Calculated properties

crystal; symmetry; method; bulk elastic modulus [GPa]
Sc2Mn3Ge; Ama2; r2SCAN; 72